Computed values

## Sr-doped polar orthorhombic Hf0.5Zr0.5O2 (Pca2₁) with Sr on 6.25% of cation sites and charge-compensating vacancies on 3.12% of O sites, epitaxially strained to the (111) plane of the polar phase at -2% biaxial strain, in its own lowest-energy orientation, single Hf15Zr15Sr2O62 SQS
LDA results
remark: not checked against measurements
calculated energy gap (counting any defect levels): 3.7 eV

## perovskite-type SrZrO3 with 2 Nd and 1 vacancy, both on the Sr sublattice, per 8 formula units, lowest-energy ordering sampled, stress-free Pm structure
LDA results
remark: not checked against measurements; 4f levels left out
calculated energy gap: 3.8 eV

## bilayer GaS (parallel, AbbA BccB stacking), +4% equibiaxial strain, bottom-up stacking notation, uppercase anions
rev-vdW-DF2 results
remark: not checked against measurements
calculated energy gap: 1.2 eV

## polar orthorhombic (Pca21) Hf0.5Zr0.5O2 with Tb on 12.5% of the cation sites and compensating vacancies on 3.12% of the O sites, stress-free, one quasi-random Hf14Zr14Tb4O62 cell, uniform polarization reversal with oxygen crossing the cation planes, through Pbcm
HSE06 on r2SCAN+rVV10 geometries results
remark: 4f levels left out
calculated energy gap (at the transition state): 4.8 eV

## zinc blende ZnO with Na on 4.17% of the cation sites and Al on 4.17% of the cation sites, stress-free, one quasi-random Zn44Na2Al2O48 cell
HSE06 on r2SCAN+rVV10 geometries results
remark: this method missed its lab check
calculated energy gap (counting any defect levels): 2.1 eV

## cubic (B1) Al0.67Sc0.33N with 4.17% cation-site Hf and 4.17% anion-site C substitution, zero stress, one Al30Sc16Hf2C2N46 special quasirandom structure (SQS)
LDA results
remark: the same calculation in HSE06 missed its lab check
calculated energy gap (counting any defect levels): 0.8 eV

## stack of two α-In2Se3-type In2S3 quintuple layers in the AbBcA BaCcB configuration with their tetrahedrally coordinated sides at the outer surfaces, layers pressed together at 1 GPa, registry given from bottom to top, anions as capital letters
HSE06 on r2SCAN+rVV10 geometries results
remark: not checked against measurements; a layer's own planes slip at some shifts, so it may keep its form only by symmetry
calculated energy gap: 1.8 eV

## Sn-substituted wurtzite ZnO (cation-site fraction 4.17%) with compensating cation vacancies (cation-site fraction 4.17%), σ = 0, Zn44Sn2O48 SQS (one configuration), lowest path found for P reversal of 48 f.u., no constraint on the path
HSE06 on r2SCAN+rVV10 geometries results
calculated energy gap (at the transition state): 2.2 eV

## Ce-substituted wurtzite Zn0.67Mg0.33O (cation-site fraction 2.08%) with compensating cation vacancies (cation-site fraction 2.08%), zero stress, one Zn30Mg16CeO48 special quasirandom structure (SQS)
HSE06 on r2SCAN+rVV10 geometries results
remark: this method missed its lab check
calculated energy gap (counting any defect levels): 3.0 eV

## layered hexagonal GaN co-doped with 16.7 cat% Zn and 16.7 cat% Hf, held flat, +2% biaxial strain relative to the wurtzite phase's (0001) plane, one Ga32Zn8Hf8N48 SQS cell
HSE06 on r2SCAN+rVV10 geometries results
remark: this method missed its lab check
calculated energy gap (counting any defect levels): 2.5 eV

## a bilayer of ZrSSe (S-Zr-Se from the bottom) on SnS2 in AbC BcA stacking, sites lettered from the bottom, anions in capitals, strained to a common lattice
HSE06 on r2SCAN+rVV10 geometries results
remark: not checked against measurements
calculated energy gap: 1.2 eV

## PtSSe(Se-Pt-S)/GaS in AbbA BaC stacking, PtSSe on top and its atoms listed from the bottom, stacking written from the bottom layer up, anion sites capitalized, lattice mismatch fully accommodated by strain
HSE06 on r2SCAN+rVV10 geometries results
remark: not checked against measurements
calculated energy gap: 2.3 eV

## wurtzite Zn0.67Mg0.33O with Ti on 4.17% of the cation sites and compensating vacancies on 4.17% of the cation sites, stress-free, one quasi-random Zn28Mg16Ti2O48 cell, lowest unconstrained path found for polarization reversal in 48 formula units
HSE06 on r2SCAN+rVV10 geometries results
calculated energy gap (at the transition state): 3.6 eV